When La2ZnN2 in I4/mmm is calculated with DFT-r2SCAN, the enthalpy of formation is -1.12 eV/atom.
When Ag2LuGaSe4 in I-4 is calculated with DFT-r2SCAN, the hole effective mass (harmonic mean over directions) is 2.110 m₀.
When Fe5Mn3 in R32 is calculated with DFT-PBEsol (remark: doubtful: the cell isn't fully relaxed), the computed E_gap is 0.00 eV.
We ran DFT-r2SCAN on beta-AlLi in Fd-3m and found that its volume is 15.9 Å3/atom.
When AlInMg3S6 in R3m is calculated with PET-OMat-S+D3(BJ) (machine-learned potential), the B_0 is 59 GPa.
When InCuNiHf in F-43m is calculated with optB86b-vdW, the volume is 15.6 Å3/atom.
We ran PBEsol on HSE06 bands with spin–orbit coupling on InGaZnO4 in R3m (-1% biaxial strain in the (10-10) plane) and found that its direction-averaged μ_e at 300 K is 322.3 cm² V⁻¹ s⁻¹, its mean mobility of electrons parallel to the strained plane at T = 300 K is 310.8 cm² V⁻¹ s⁻¹ and its electron mobility μ_⊥ (perpendicular to the strained plane, T = 300 K) is 345.5 cm² V⁻¹ s⁻¹. Experimentally, InGaZnO4 (amorphous) has an electron mobility of 2.5 cm²/(V s) (Hall mobility, low-quality film (low laser fluence), as deposited, 3-5e19 carriers per cm3).
When SnGe2STe2 in P3m1 (under 4 GPa pressure) is calculated with DFT-r2SCAN, the relative change in volume ΔV/V_0 is -9.533 %.